Computed values

Task: estimate the hybrid DFT (HSE06) result for SrGaN (space group P4/nmm).
Answer: wavenumber of the lowest-lying optical phonon at the Brillouin zone centre (negative if imaginary) 59.85 cm⁻¹

Task: estimate the DFT (r2SCAN) result for NaPS$_2$ (space group C2/c, No. 15) (in the unit cell of NaAsS$_2$).
Answer: wavenumber of the lowest-lying optical phonon at the Brillouin zone centre (negative if imaginary) -152.8 cm⁻¹

Q: What does DFT (PBEsol) give for LaLuCN2O2 (space group P3m1)?
A: The wavenumber of the lowest-lying optical phonon at the Brillouin zone centre (negative if imaginary) is 91.26 cm⁻¹, the ε$_∞$ (isotropic average) is 4.308, the orientationally averaged refractive index in the long-wavelength limit is 2.075 and the Δn (n$_e$ − n$_o$) is 0.338.

Q: What does DFT (r2SCAN) give for BeCdGe$_2$As$_4$ (space group I$\bar{4}$, No. 82) (+2% uniaxial strain parallel to [001])?
A: The wavenumber of the lowest-lying optical phonon at the Brillouin zone centre (negative if imaginary) is 71.60 cm⁻¹.